Calculated properties

When GaBAsSb in Pmm2 is calculated with DFT (LDA) (remark: doubtful), the DOS near EF (about ±0.2 eV) is 0.047 states/eV per atom.

We ran DFT-PBE on CoNi2Cu2 in R3m (-1.5% biaxial strain in the (0001) plane, other dimensions held) and found that its DOS near EF (about ±0.2 eV) is 0.909 states/eV per atom, its spin polarisation of the electronic states near the Fermi level is -52.47 % and its maximum spin magnetic moment on a single atom is 1.571 μ_B.